When the reaction 1/2 S2(g) → S(surface) on S/Ir(100) with 3.4 S atoms nm⁻² adsorbed on the originally clean surface (surface unit cell of 1.18 nm²) is calculated with rev-vdW-DF2//r2SCAN+rVV10 (remark: r2SCAN+rVV10 missed its lab check), the cumulative average reaction energy up to this coverage, starting from zero is -3.56 eV and the interval-averaged reaction energy (coverage from 0.9/nm² to the current coverage) is -3.57 eV.
When the band of the O-H stretch of weakly hydrogen-bonded OH bonded to Si (the lower in wavenumber of 2 such; one mode per cell) at the reacting site after the step O-Hf(C5H5)(OH)2* + H2O → O-Hf(OH)3* + CpH (earlier: HfCp(NMe2)3 binds at O-H and loses NMe2 as HNMe2, then H2O replaces the grafted group's NMe2 with OH, releasing HNMe2 (twice)) on alpha-cristobalite SiO2 (101) surface carrying 4.9 × 10¹⁴ single silanols/cm² (1.6 nm² supercell) is calculated with r2SCAN+rVV10 (remark: not checked against measurements; the product may have lower forms), the absolute IR intensity A per cell (E-field perpendicular to the surface) is 2.6 km/mol.
When Pd_5 cluster on the clean TiC(100) surface (lowest-lying isomer found, unreacted with the support) is calculated with PBEsol (remark: the same calculation in r2SCAN+rVV10 missed its lab check), the energy released per atom when isolated adatoms aggregate into the cluster (positive if exothermic) is 0.45 eV, the ΔE for detaching one adatom to infinite separation on the surface is 0.52 eV, the ΔE per atom relative to bulk metal is 0.41 eV, the average binding energy per atom of the supported cluster, free-atom reference (positive = bound) is 4.03 eV and the binding energy relative to separate adsorbed clusters of 3 and 2 atoms (positive if bound) is 0.77 eV.
We ran RPBE on r2SCAN geometries on a knocked-on arsenic atom in AlAs [F-43m, cubic] (single 18.8 eV recoil along [0.32 -0.48 1] in a 144-atom cell at 0 K, 4-fold Al coordination, launched 26° from the vector to a bonded neighbour, initial line of flight passing 1.1 Å from the Al atom 2.2 Å ahead) (remark: not checked against measurements) and found that its max. PE over trajectory frames (perfect lattice taken as zero) is 13.83 eV.
When Ga2O3 [C2/m] (β-gallia-type structure, axes b < c < a, β = 104°, in uniaxial strain normal to (010), lateral lattice held) is calculated with r2SCAN (remark: not checked against measurements; in r2SCAN an instability sets in before the peak), the uniaxial-strain ideal strength σ_ideal at the first Cauchy stress maximum is 34.3 GPa, the nominal tensile strain at the stress maximum is 21 % and the ideal strength divided by the uniaxial-strain modulus is 0.097.
We ran RPBE at r2SCAN's lattice on a C substitutional on N complexed with a B substitutional on Al in w-AlN (q = -1, point group Cs) and found that its B-C bond distance at the defect site is 1.633 Å.
When a vacancy on the O sublattice complexed with an Y substitutional on Zr in ordered Hf0.5Zr0.5O2 [Pc, monoclinic] (on the O sublattice with 1 Hf and 2 Zr neighbours, average bond length 2.11 Å, total magnetization 1 μB for q = -2 and 0 μB for q = -3) is calculated with HISS (remark: one charge is never the lowest (negative U); the pair isn't bound at some charges), the mass-weighted displacement ΔQ between charge states -2 and -3 is 4.12 amu^½ Å and the maximum atomic displacement between charge states -2 and -3 is 0.37 Å.
When an interstitial H atom near the interface of a HfSiO4 layer on Si(001) (0.2 Å into the amorphous HfSiO4 from interface 1, the upper (001) face of Si against HfSiO4, bonded to 1 Si at charge +1, bonded to 1 Si at charge -1, Fermi level at the VBM of Si, against H2 molecules) is calculated with HSE06 (remark: one site in one model; its depth differs with its charge; not checked against measurements), the formation energy (q = -1) is 1.59 eV.
We ran r2SCAN+rVV10//rev-vdW-DF2 on the surface reaction MoI3(a) → MoI2(a) + I(a) on the Si termination of hexagonal MoSi2(10-11) (remark: this method puts whole depositions too far uphill; the surface itself rearranges) and found that its ΔE of reaction with adsorbates at infinite separation is -0.45 eV.
We ran r2SCAN on a vacancy on the In sublattice complexed with a S substitutional on As in CuAu-I ordered In0.5Ga0.5As [P-4m2, tetragonal] (In and Ga in alternate (001) planes (the real alloy is mostly random), charge -2, atom: In with 1 S at 2.58 Å and 3 As at 2.63 to 2.64 Å, 2.6 Å from the defect) and found that its In Bader charge q (ground state) is 0.81 e and its defect-induced change in the Bader charge on indium is 0.10 e.
We ran HSE06 on vanadium (V, which isn't a vacancy) on Ge's site in rutile GeO2 [P42/mnm] (charge 0, spin 1/2, about D2h symmetry, nucleus: O with 2 Ge at 1.87 to 1.90 Å and 1 V at 1.91 Å, 1.91 Å from the atom with the most spin, mean of 4 alike) and found that its ¹⁷O HFC principal value A_ii (lowest in magnitude) is 1.95 MHz, its intermediate-magnitude principal value of the ¹⁷O hyperfine tensor is 6.25 MHz, its ¹⁷O HFC principal value A_ii (greatest in magnitude) is 11.6 MHz and its core-polarization contribution to the ¹⁷O isotropic hyperfine coupling constant is -2.38 MHz.
We ran r2SCAN on a Zn atom (bonded to 4 O; 2.43 Å from the defect) at an O vacancy holding two H (charge +2; as one H on metal and a hydroxyl; the missing O was bonded to 1 Ga and 3 Zn; nearest metals Ga at 1.7 Å, Zn at 2.1 Å, Zn at 2.1 Å, Zn at 2.3 Å and Zn at 3.4 Å) in non-crystalline Ga-Zn oxide of metal composition Ga:Zn = 1:5 (remark: such values missed their lab check; a learned potential made the glass) and found that its nuclear quadrupole coupling constant C_Q of ⁶⁷Zn is 18.0 MHz and its electric field gradient asymmetry parameter is 0.84.
We ran r2SCAN molecular dynamics on the recoil ejection of GeH2 from the surface of H-passivated Si0.5Ge0.5(100)-2×1 (one H on every dimer atom) after an uptake of 2.4 HCl/nm² (recoil: 6.415 eV to whole GeH2, direction: outward normal, Ge-Si bonds to surface: 2, depth of group's Ge below highest atom: 3.18 Å, cell: 1.22 nm², temperature: 0 K, one trajectory) and found that its ΔPE at 13.99 fs is 0.87 eV, its ΔPE at 27.19 fs is 2.11 eV, its ΔPE at 44.79 fs is 3.56 eV, its ΔPE at 71.19 fs is 5.01 eV, its ΔPE at 118.8 fs is 5.47 eV and its ΔPE at 176.91 fs is 4.92 eV.
We ran r2SCAN on an O atom (bonded to 2 Ga and 1 Zn; 2.77 Å from the defect) at an O vacancy holding one H (charge +1; as H on metal; the missing O was bonded to 3 Ga; nearest metals Ga at 1.8 Å, Ga at 1.9 Å, Ga at 2.9 Å, Ga at 3.5 Å and Zn at 3.5 Å) in non-crystalline Ga-Zn oxide of metal composition Ga:Zn = 2:1 (remark: not checked against measurements; a learned potential made the glass; without the cell's charged background, about 0.2 eV higher per unit of positive charge; with the core hole its sign may differ) and found that its O 1s binding energy shift in the initial-state approximation, relative to the O mean in the pristine film is -0.11 eV and its initial-state contribution to the O 1s binding energy shift, referenced to the same atom with no defect present is 0.17 eV.
We ran DD-RSH-CAM + a hydrogenic model with r2SCAN's band mass on Er on Cd's site in zinc-blende CdTe [F-43m] (remark: spin-orbit coupling matters here, and is left out; this method missed its lab check; 4f levels left out) and found that its (1+/0) defect level above the top of the valence band is 1.95 eV and its (1+/0) defect level below the bottom of the conduction band is 0.01 eV.
We ran LAK on r2SCAN geometries on an O atom (bonded to 2 Ga and 1 Zn; 1.84 Å from the defect) at interstitial H (charge -1; as a hydroxyl; nearest metals Zn at 2.3 Å, Ga at 2.5 Å, In at 2.7 Å, In at 3.0 Å and Ga at 3.1 Å) in amorphous In-Ga-Zn-O (In:Ga:Zn = 2:3:1) (remark: such values missed their lab check; a learned potential made the glass; it may ionize in a larger cell; metals trap two of the electrons, and in HSE06 such forms are almost never as stable as charge +1; includes a lasting rearrangement of the glass) and found that its nuclear quadrupole coupling constant C_Q of ¹⁷O is -4.84 MHz.